| formula | theory | remark | result |
|---|---|---|---|
| cuprite cuprous oxide (110) with a tetragonal Rb2CaH4(001) overlayer | r²SCAN+rVV10 | - | work of separation 1.25 J/m²; shortest distance across 1.47 Å; interface dipole -2.48 eV |
| α-GaF3(10-11) with a hexagonal titanium(0001) overlayer | r²SCAN+rVV10 | this method failed a lab check: work of separation | work of separation 3.47 J/m² |
| Cmcm AgCuS(110) on I-42d CuInS2(110) | r²SCAN+rVV10 | - | work of separation 0.607 J/m²; shortest distance across 2.21 Å; interface dipole -0.233 eV |
| hexagonal tungsten diselenide (0001) with a cubic potassium oxide (111) overlayer | r²SCAN+rVV10 | - | work of separation 0.331 J/m²; shortest distance across 3.25 Å; interface dipole -2.03 eV |
| cubic indium phosphide (110) with a body-centered cubic sodium(110) overlayer | r²SCAN+rVV10 | this method failed a lab check: work of separation | work of separation 1.13 J/m² |
| Cmc21 Bi2GeO5(100) on Pna21 MgGeN2(010) | r²SCAN+rVV10 | - | work of separation 2.59 J/m²; shortest distance across 1.84 Å; interface dipole -1.17 eV |
| tetragonal Mo3B2(110) with a hexagonal hafnium(0001) overlayer | r²SCAN+rVV10 | - | work of separation 6.13 J/m²; shortest distance across 2.46 Å; contact potential -0.492 eV |
| Fm-3m MgO(100) on I-42d CdSnP2(100) | r²SCAN+rVV10 | - | work of separation 0.247 J/m²; shortest distance across 2.89 Å; interface dipole -0.225 eV |
| Fm-3m NiSi2(111) on R-3m Bi2Te2Se(0001) | r²SCAN+rVV10 | this method failed a lab check: work of separation | work of separation 0.429 J/m² |
| trigonal neodymium oxysulfide (0001) with a cubic ZrMo2(111) overlayer | r²SCAN+rVV10 | this method failed a lab check: work of separation | work of separation 1.86 J/m² |
| P63/mmc Sr(10-11) on P42/mnm IrO2(100), fit 3 | r²SCAN+rVV10 | - | work of separation 5.22 J/m²; shortest distance across 2.22 Å; contact potential -3.61 eV |
| half-Heusler TaRuSb(100) with a spinel zinc rhodium oxide (100) overlayer | r²SCAN+rVV10 | - | work of separation 4.19 J/m²; shortest distance across 1.89 Å; interface dipole 1.05 eV |
| monoclinic alumina(100) with a monoclinic Ba2ZnO3(001) overlayer | r²SCAN+rVV10 | - | work of separation 1.11 J/m²; shortest distance across 1.84 Å; interface dipole -1.88 eV |
| rhombohedral LiRhO2(10-14) with a cubic titanium nitride (100) overlayer | r²SCAN+rVV10 | this method failed a lab check: work of separation | work of separation 3.08 J/m² |
| rhombohedral Pt3Te4(0001) with a rhombohedral PdCoO2(01-12) overlayer | r²SCAN+rVV10 | - | work of separation 0.923 J/m²; shortest distance across 2.40 Å; contact potential 0.205 eV |
| CuAu-I-type platinum manganese (001) with a face-centered cubic aluminum(100) overlayer | r²SCAN+rVV10 | - | work of separation 5.23 J/m²; shortest distance across 2.61 Å; contact potential -0.866 eV |